First-principles data

- stishovite (silicon(IV) oxide) (P4_2/mnm): derived from our DFT code (r2SCAN), and from the RPA on the lowest face (on RPBE's orbitals, with r2SCAN's relaxation) Griffith fracture toughness (RPA) 1.22 MPa √m
- tetragonal Hf3O10Sr4 (I4/mmm): derived from our DFT code (r2SCAN), and from the RPA on the lowest face (on RPBE's orbitals, with r2SCAN's relaxation) Griffith fracture toughness (RPA) 0.67 MPa √m
- Ruddlesden-Popper O4Sr2Zr: derived from our DFT code (r2SCAN), and from the RPA on the lowest face (on RPBE's orbitals, with r2SCAN's relaxation) Griffith fracture toughness (RPA) 0.6 MPa √m
- anti-Ruddlesden–Popper Bi2Ca4O: derived from our DFT code (r2SCAN+rVV10), and from the RPA on the lowest face (on RPBE's orbitals, with r2SCAN+rVV10's relaxation) Griffith fracture toughness (RPA) 0.29 MPa √m
- tetragonal N2SrTi (P4/nmm): derived from VASP (r2SCAN), and from the RPA on the lowest face (on RPBE's orbitals, with r2SCAN's relaxation) Griffith fracture toughness (RPA) 0.49 MPa √m